{"compound": "bare Ru(0001) surface", "system": "reaction Ru(C6H6)(chd) → Ru(chd)* + C6H6* (Ru(C6H6)(chd) = (benzene)(1,3-cyclohexadiene)ruthenium) at a full inhibitor layer of bis(dimethylamino)dimethylsilane (bound by SiMe2(NMe2)2 → SiC6H17N2* + ½ H2; 1.9 per nm²), lateral cell area: 1.57 nm²", "method": "r2SCAN+rVV10", "remark": "an unconfirmed saddle; the inhibitors move aside, over an unknown barrier", "minimum reacting Ru-C separation at the transition state among 7 [Å]": 2.45, "longest reacting Ru–C bond distance in the transition-state structure, of 7 [Å]": 5.00, "reacting Ru–Ru distance in the transition state [Å]": 2.85}